DFT results

With PBEsol, we obtain for the (100) monoclinic Cr4Fe surface [C2/m] (11.5 Å film) a D(E) averaged from about 0.2 eV below to about 0.2 eV above EF of 1.134 states/eV per atom, a spin polarisation near the Fermi level of 24.17 % and a largest atomic spin magnetic moment of 1.639 μB.
With LDA, we obtain for hexagonal In2Bi3Sb [P-6m2] a calculated band gap of 0.00 eV.
With OFR2, we obtain for a neutral niobium-site vacancy (4-fold site) in monoclinic ZnTiNb2O8 [P2] (24-atom cell, from the pure elements) (remark: doubtful: it includes the strain energy of another functional's geometry) a formation enthalpy of 15.84 eV.
With r2SCAN, we obtain for triclinic TiVMn2S8 [P-1] a total magnetic moment per atom of 0.58 μB per atom.
With r2SCAN, we obtain for tungsten-site tin (site 1 of 2) in monoclinic WO3 [P21/c] (1 in 8) (remark: doubtful) a substitutional energy of 6.95 eV.
With r2SCAN, we obtain for the (001) tetragonal YAgSe2 surface [P-421m] (8.6 Å film) an E_vac − E_CBM of 3.45 eV.
With rVV10, we obtain for a sheet of Hf3Zr2S6Te4 [Cm] (1 layer) (remark: doubtful: the k-mesh, or the interpolation on it, may be too coarse) a D(E) averaged from about 0.2 eV below to about 0.2 eV above EF of 0.139 states/eV per atom.
Calculations on WPd3Cu2 [P4/mmm] with HISS yield a D(E) averaged from about 0.4 eV below to about 0.4 eV above EF of 0.383 states/eV per atom.